MACE-MPA-0+D3(BJ) (machine-learned potential) run on HfZrS2Te2 (P2/m) finished: polycrystalline shear modulus in the Voigt-Reuss-Hill approximation = 19.07 GPa, Hill Young's modulus EH = 46.59 GPa, ν_VRH = 0.222